According to r2SCAN on PBEsol geometries, random substitution of rhodium by silver in elemental rhodium in #225 (c = 2.9/100 per lattice site) has a rough share of the projected density of states at the Fermi level (on Rh) of 99 % and a rough share of the projected density of states at the Fermi level (on Ag) of 1 %.